First-principles data

Crystal; Symmetry; Case; Functional; Result; experiment
D024 HfPt3; -; Nb dopant on a Hf site (site 1 of 2), 1 in 8; GGA-PBEsol; electronic density of states near the Fermi level (within about 0.4 eV) 0.272 states/eV per atom; -
titania(B); C2/m; (100) surface, 11.8 Å film; rigid-ion Morse (force field); surface energy 1.27 J m⁻²; TiO2 (rutile, P42/mnm): mean surface energy = 2.2 J/m² (surface enthalpy)